DFT results

| crystal | space group | case | theory | mean distance to the nearest neighbour [Å] | height between the outermost atoms [Å] | lattice constant a [Å] |
|---|---|---|---|---|---|---|
| GeGaSbTe4 | No. 160 | nanosheet, thickness 1 layer | rVV10 | 2.904 | 11.14 | 4.147 |